Calculated properties

At the r²SCAN ΔSCF on r²SCAN+rVV10 geometries level, a surface Si atom (bonded to 3 Si, and to C of the adsorbate; 1.4 Å below the adsorbate-free surface's top heavy atom) beside reacted AlMe2Cl (split into CH3AlClF (with F from the slab, on F) and CH3 (on Si)) on Si(100)-(2×1):F with F–Si–Si–F dimers (coverage 0.85 per nm²) (remark: its lab check passed, but had no case like this; other products may be lower) shows a BE(Si 2p3/2) relative to E_vac of the surface prior to adsorption (single-line experimental calibration) of 105.68 eV, a ΔBE(Si 2p3/2) vs. the substrate peak of 0.14 eV, a ΔBE_initial(Si 2p3/2) vs. substrate peak of -0.14 eV and a final-state component of the Si 2p3/2 CLS (referenced to the substrate line) of 0.28 eV.